ZnO (P63mc), interstitial Cu at the threading screw (c-type) dislocation, Burgers vector [0001], line along [0001], lowest core structure found, one defect per 10.4 Å of line; r2SCAN (remark: this method missed its lab check in Si); Eb to the dislocation (Eb > 0 attractive), EF − E_VBM = 0.1 eV 2.79 eV; Eb to the dislocation (Eb > 0 attractive), EF − E_VBM = 1.17 eV 2.66 eV
zircon-type hafnium orthosilicate, phosphorus–vacancy defect pair (P_Si–Vac_Si), charge state -3; r2SCAN; Bader charge of one Si atom 1.1 Å from the defect center 3.23 e; Bader charge of one O atom 1.4 Å from the defect center -1.38 e; Bader charge of one O atom 1.5 Å from the defect center -1.38 e; Bader charge of one O atom 1.7 Å from the defect center -1.38 e; Bader charge of one O atom 2.4 Å from the defect center -1.38 e; q_Bader(O) for one atom 2.6 Å from the defect center (lower of 2 distinct values at this distance) -1.49 e
cubic Zn₇MgSe₈ (F-43m), hydrogen atom occupying a selenium lattice site, ordered alloy, 16e, first shell of 3 Zn and 1 Mg at 2.47 Å on average, atoms exchanged with elemental reservoirs; rev-vdW-DF2 with HSE06 band edges (remark: not checked against measurements); energy of defect formation with the Fermi level at the gap centre 2.60 eV; equilibrium charge state for a mid-gap Fermi level 1 e
Al(CH₃CH(CH₂)CH₃)2* + NiCl₂* → Al(CH₃CH(CH₂)CH₃)2Cl* + NiCl* on the Al-terminated NiAl(100) surface; RPBE//rev-vdW-DF2; activation energy relative to the separately adsorbed reactants 0.59 eV
clean (110) surface of molybdenum, band of the C-C stretch of CH3 bonded to C (2 modes per cell) at the reacting site after the step ZnEt2 → ZnEt* + Et*, cell area 1.1 nm²; PBEsol (remark: the product may have lower forms); average bond length for the stretching mode 1.517 Å
rhombohedral indium gallium zinc oxide (R3m), gold atom occupying an indium lattice site, ordered structural model, uncharged defect, orientation-averaged; r2SCAN + T-matrix and Boltzmann transport (remark: this method missed its lab check; the real, disordered material conducts heat much less well); defect concentration nd that lowers κL by 10% at 300 K 5.9e+19 per cm³
CH₃CH₂I* → CH₃CHI* + H*, Ru(0001), 1.9 chd nm⁻² precoverage, 1.59 nm² cell, chd: 1,3-cyclohexadiene; rev-vdW-DF2 (remark: this method missed its lab check on clean surfaces' barriers; any barrier to entering the layer is left out; only an estimate, as no saddle converged; further bonds break past the saddle; the top lies below the separated reactants or products); ETS − E(gas-phase reactant) -0.62 eV
gas-phase abstraction reaction of SiH₂I₂ with NH₂ to give SiHI₂ and NH₃; r2SCAN-D4//ωB97X-D3(BJ) (remark: the same calculation in ωB97M-V missed its lab check on activation energies); H(TS) − H(separated reactants) at 298 K on the doublet (S = 1/2) surface -8.8 kJ mol⁻¹
(NH₂ + H)/Si(100)-(2×1) (one pair per dimer, all NH₂ on one side of the row), surface Si atom (bonded to H and 2 Si, and to C of the adsorbate; 1.6 Å below the adsorbate-free surface's top heavy atom) beside reacted CO2 (inserted into a surface Si-Si bond), at a coverage of 0.85/nm²; r2SCAN ΔSCF on r2SCAN+rVV10 geometries (remark: other products may be lower); Si 2p3/2 binding energy (referenced to the vacuum level of the adsorbate-free surface, calibrated to one measured line) 103.91 eV; Si 2p3/2 core-level shift with respect to the substrate line 0.66 eV; Si 2p3/2 CLS in the initial-state approximation, relative to the substrate peak 0.18 eV; Si 2p3/2 final-state shift vs. the substrate line 0.48 eV
gaseous InCl2(NH2), name: amidodichloroindium; G0W0@ωB97X-D3(BJ)//ωB97X-D3(BJ) (remark: not checked against measurements); electron binding energy of occupied level 14, numbered downward from the highest with degenerate levels taken together 26.2 eV; electron binding energy of occupied level 15, numbered downward from the highest with degenerate levels taken together 27.3 eV
interstitial H near the interface of SiO2 on relaxed Si0.25Ge0.75(001), interface 2, 1.0 Å into a-SiO₂, charge +1: bonded to 1 Ge + 1 Si, charge -1: bonded to 1 Si; r2SCAN (remark: one site in one model; a metastable level in HSE06; its depth differs with its charge; the same calculation in HSE06 missed its lab check); ε(0/-1) − E_VBM, Si₀.₂₅Ge₀.₇₅ 0.17 eV
elementary step AlClI₂* + * → AlClI* + I* on Ni₂Al₃(10-11) with Al termination; harmonic transition-state theory on optB88-vdW//rev-vdW-DF2 (remark: the same calculation in rev-vdW-DF2 missed its lab check on barriers); log10 of the forward rate constant in s⁻¹ at 200 °C 10.1; log10 of the forward rate constant in s⁻¹ at 300 °C 10.6; log10 of the forward rate constant in s⁻¹ at 400 °C 11.0; log10 of the reverse rate constant in s⁻¹ at 300 °C, per site at unit coverages 9.7; log10 of the reaction probability per incident gas molecule at 300 °C 0.0